Au3InAl2 (P4/mmm) | DFT-PBEsol | DOS near E_F (about ±0.2 eV): 0.387 states/eV per atom | intraband plasma frequency ω_p (isotropic average): 8.283 eV | intraband plasma frequency ω_p (E ∥ ab): 8.026 eV | ω_p ∥ c: 8.775 eV | ρ × λ (directional average): 8.318 10⁻¹⁶ Ω m² | ρλ figure of merit for basal-plane transport: 8.804 10⁻¹⁶ Ω m²
Al4AuCu (I422) | DFT-HSE06 | calculated E_g: 0.0 eV
VFe3Se4 (P-43m) | DFT-PBEsol | atomic volume: 20 Å³/atom
cubic ordered Ta0.5Nb0.5W0.5Mo0.5 (#216) | DFT-PBEsol | atomic volume: 16 Å³/atom
monoclinic BrHINa (#6) | DFT-r2SCAN | E_f: -0.9 eV/atom
ZrTiVS6 (P3m1), on the lattice of ZrTiSnS6 | HSE06+D3(BJ) | total magnetic moment per atom: 0.1 μB per atom
orthorhombic ordered BaZn2AlSi0.5Ge0.5 (#38), under uniaxial strain of -2.25% in the [001] direction, other dimensions fixed | DFT-r2SCAN | min. optical phonon freq. at Γ (imag. as negative): 54.91 cm^-1
monoclinic O12Si2Y5 (#12) | DFT-PBEsol | DOS near E_F (about ±0.4 eV): 0.528 states/eV per atom | G_H: 81.22 GPa | Young's modulus E in the Hill approximation: 211.0 GPa | ν (Hill average): 0.299 | polycrystalline longitudinal sound velocity: 7.489 km/s | transverse elastic wave velocity in the polycrystal: 4.011 km/s
orthorhombic CsTe (#55) | DFT-r2SCAN | average ε_∞: 4.760 | long-wavelength index of refraction (isotropic average): 2.182
cubic C4HfNb3 (#221) | DFT-HSE06 | calculated E_g: 0.0 eV
trigonal CV2 (#162) | DFT (LDA) | E_f: -0.5 eV/atom; vs experiment: CV2 (phase not stated): formation enthalpy = -146 kJ/mol (298 K)
Sc2O (P63mc) | r2SCAN+rVV10 | E_f: -2.1 eV/atom
orthorhombic Ge2Sc (#63), +2.4% uniaxial strain parallel to [001] | DFT-r2SCAN | lattice parameter a: 3.847 angstrom | b-axis lattice constant: 14.94 angstrom | unit-cell parameter c: 3.879 angstrom | density ρ: 5.666 g/cc | ⟨d_NN⟩: 2.705 angstrom | minimum first-shell distance around Ge: 2.564 angstrom
trigonal InKMo2O8 (#164) | DFT-HSE06 | calculated E_g: 5.8 eV
tetragonal AlZr2 (#140) | HISS | atomic volume: 21 Å³/atom
La5YO9 (P31m) | r2SCAN+D3(BJ) | E_f: -3.7 eV/atom